LiLaSTe [P3m1, #156] was studied in LDA (VWN), where its electron effective mass equals 0.97 m_0.
Within r2SCAN meta-GGA, LiInP [P-3m1, #164] is found to have an electron effective mass of 0.35 m_0.